DFT results

Compound; Space group; System; Functional; Seebeck coefficient calculated with AMSET at 900 K and an electron concentration of 10¹⁹ cm⁻³ [μV/K]
VCu2LiO4; P-42m; temperature: 900, carriers: electrons, doping: 19; AMSET in r²SCAN with spin-orbit coupling; -627